1. sulvanite-type copper vanadium telluride (P-43m): DD-r²SCANH with spin-orbit coupling E_g^dir − E_g (DD-r2SCANH) 0.30 eV
2. Bi6TeO12 (R-3): DD-r²SCANH with spin-orbit coupling E_g^dir − E_g (DD-r2SCANH) 0.26 eV
3. orthorhombic lanthanum dititanate (Cmc2_1): DD-r²SCANH with spin-orbit coupling E_g^dir − E_g (DD-r2SCANH) 0.15 eV
4. SrSCl (Immm): DD-r²SCANH with spin-orbit coupling E_g^dir − E_g (DD-r2SCANH) 0.27 eV
5. CsLu2Cu3Se5 (Cmcm): DD-r²SCANH with spin-orbit coupling E_g^dir − E_g (DD-r2SCANH) 0.18 eV
6. cubic STO: DD-r²SCANH with spin-orbit coupling E_g^dir − E_g (DD-r2SCANH) 0.35 eV
7. In2TeS5 (P1): DD-r²SCANH with spin-orbit coupling E_g^dir − E_g (DD-r2SCANH) 0.19 eV
8. lanthanum copper oxyselenide (P4/nmm): DD-r²SCANH with spin-orbit coupling E_g^dir − E_g (DD-r2SCANH) 0.00 eV
9. magnesium orthotellurate (R-3): DD-r²SCANH with spin-orbit coupling E_g^dir − E_g (DD-r2SCANH) 0.22 eV
10. potassium fluoride (Fm-3m): DD-r²SCANH E_g^dir − E_g (DD-r2SCANH) 0.00 eV
11. alpha-potassium hydrogen difluoride (I4/mcm): DD-r²SCANH E_g^dir − E_g (DD-r2SCANH) 0.00 eV
12. In7Te10 (R32): DD-r²SCANH with spin-orbit coupling E_g^dir − E_g (DD-r2SCANH) 0.00 eV
13. Ca3MgO4 (Cmmm): DD-r²SCANH E_g^dir − E_g (DD-r2SCANH) 0.07 eV
14. wurtz-stannite AgCd2GaS4: DD-r²SCANH with spin-orbit coupling E_g^dir − E_g (DD-r2SCANH) 0.00 eV
15. SbB3O6 (C2): DD-r²SCANH with spin-orbit coupling E_g^dir − E_g (DD-r2SCANH) 0.54 eV
16. magnesium indium oxide (Imma): DD-r²SCANH with spin-orbit coupling E_g^dir − E_g (DD-r2SCANH) 0.00 eV
17. titanium nitride fluoride (Pmmn): DD-r²SCANH E_g^dir − E_g (DD-r2SCANH) 0.00 eV
18. YAg3P2S8 (C2/c): DD-r²SCANH with spin-orbit coupling E_g^dir − E_g (DD-r2SCANH) 0.06 eV
19. strontium indate (Pnma): DD-r²SCANH with spin-orbit coupling E_g^dir − E_g (DD-r2SCANH) 0.06 eV
20. K2NiF4-type Ca2SiO4 (I4/mmm): DD-r²SCANH E_g^dir − E_g (DD-r2SCANH) 0.82 eV
21. K2SnSe3 (Cmce): DD-r²SCANH with spin-orbit coupling E_g^dir − E_g (DD-r2SCANH) 0.00 eV
22. KMgSbTe3 (P2_1/m): DD-r²SCANH with spin-orbit coupling E_g^dir − E_g (DD-r2SCANH) 0.20 eV
23. anti-Ruddlesden–Popper Ca4Bi2O: DD-r²SCANH with spin-orbit coupling E_g^dir − E_g (DD-r2SCANH) 0.33 eV
24. LiSrGaN2 (C2/m): DD-r²SCANH with spin-orbit coupling E_g^dir − E_g (DD-r2SCANH) 0.00 eV